{"compound": "RuIn3(001)", "space_group": "P42/mnm", "system": "3.6 Å thick film", "method": "r2SCAN", "avg. NN distance r_NN [Å]": 2.695, "slab thickness between the outermost nuclei [Å]": 3.785, "shortest interatomic distance [Å]": 2.347}
{"compound": "GaTa4Se8", "space_group": "F-43m", "system": "neutral Se vacancy (3-fold site), 26-atom cell, from the pure elements", "method": "r2SCAN", "remark": "doubtful: it includes the strain energy of another functional's geometry", "E_f [eV]": 3.1}